formula	system	method	remark	Y 3d5/2 relative binding energy (substrate line set to zero) [eV]
fluorinated bixbyite Y2O3(111), with 3.1 bridging F per nm²	surface Y atom (bonded to 5 O, and to Cl of the adsorbate; 1.5 Å below the adsorbate-free surface's top heavy atom) beside reacted SiMe3Cl (split into C3H9Si (on O) and Cl (on Y)), coverage 0.52 per nm²	HSE06 ΔSCF on r2SCAN+rVV10 geometries	its lab check passed, but had no case like this; other products may be lower; less sure for a transition metal in a compound	0.19